First-principles data

| formula | space group | case | functional | result |
|---|---|---|---|---|
| rock salt titanium nitride | - | (110) facet, slab thickness = 13.4 Å | r2SCAN | γ_surf 2.95 J/m² |
| hexagonal InGaSSe | P6̄m2 | - | rVV10 | cell parameter a 3.892 Å; unit cell dimension c 16.21 Å |